Computed values

Sc2ZnAl [P4/mmm], (110) surface, 4.7 Å film; DFT (PBEsol); work function φ 3.62 eV
PtPd3Cu3 [R-3]; SevenNet-l3i5 (machine-learned potential); ΔH_f -0.12 eV atom⁻¹
NaBeP [P4/nmm]; r2SCAN meta-GGA; theoretical VBM–CBM gap 1.94 eV
Ga4Al4AsSb7 [Cm]; DFT (PBEsol); ΔH_f -0.14 eV atom⁻¹
Au4Cu3Zn [C2/m], Cd substituting for Cu (next to 8 Au and 4 Zn), 1 in 12; DFT (PBEsol); unit-cell parameter a 5.688 Å; b-axis lattice constant 5.738 Å; unit-cell parameter c 7.750 Å; average bond length at the dopant site (12 nearest neighbors) 2.830 Å; atomic volume change ΔΩ/Ω_0 1.734 %
indium gallium zinc oxide [R3m], Au at the Zn position, 1/4 substitution; r2SCAN meta-GGA; unit-cell parameter a 3.354 Å; unit-cell parameter c 25.73 Å; average bond length at the dopant site (4 nearest neighbors) 2.221 Å; atomic volume change ΔΩ/Ω_0 2.491 %
ScIrCoIn [F-43m], (110) slab, 4.4 Å thin film; r2SCAN+rVV10 (remark: doubtful); mean density of states in a window of roughly ±0.2 eV centred on E_F 0.580 states/eV per atom
Mo3VSe7Te [Cm], sheet, 2 layers; rVV10; cleaving energy 0.51 J m-2